The (100) surface of SnGe3Te4 (Pmn21) (ending in SnGeTe2 over Ge2Te2, from the bulk band edges) was studied in HSE, where its E$_{vac}$ − E$_{CBM}$ equals 3.52 eV. Within r²SCAN, Sr$_{4}$Ga(CN$_{2}$)N$_{3}$(001) surface (P2$_{1}$/c) (terminated by 2 Sr, with N beneath, from the bulk band edges) is found to have an E$_{vac}$ − E$_{CBM}$ of 0.05 eV.